ωB97M-V/SMD//B3LYP-D4 predicts that the SiF3-N(SiH3)2 + HF reaction in water (Si–N bond breaking, silicon nitride cluster model) (2 further explicit waters, etchant at 1 mol/L, associative path) (remark: this method missed its lab check) has an IM3 adduct electronic energy (vs. free reactants) of -100.3 kJ/mol and an electronic energy of the post-reactive complex measured from the reactants at infinite separation of -95.1 kJ/mol. ωB97M-V/SMD//B3LYP-D4 gives the aqueous cleavage of the Si-N bond of SiCl(OH)2-NHSiH3 (a cluster model of nitride with leftover Cl) by HO2⁻ (keeping its O-O bond) (3 further explicit waters, etchant at 1 mol/L, associative path) (remark: this method missed its lab check) an IM3 adduct electronic energy (vs. free reactants) of -63.2 kJ/mol, an electronic energy of the fourth saddle point (Si–N dissociation step) relative to the separated-reactant asymptote of -54.6 kJ/mol and an electronic energy of the post-reactive complex measured from the reactants at infinite separation of -94.0 kJ/mol. ωB97M-V/SMD//B3LYP-D4 predicts that the wet-etch step in which aqueous HF2⁻ breaks the In-O bond of the In2O3 cluster model InF2(H2O)-OIn(OH)2(H2O) (3 further explicit waters, etchant at 1 mol/L, a path on which the metal first binds the new group) (remark: this method missed its lab check; includes the metal's uptake of water; the metal may hold too few waters; forms with a further bridge, which can be much lower, were left out) has a relative electronic energy of the third intermediate, uncleaved bond and a newly bound group other than H2O on the metal, referenced to the infinitely separated reactants of -149.5 kJ/mol and an electronic energy of the fourth saddle point (In–O dissociation step) relative to the separated-reactant asymptote of -134.8 kJ/mol.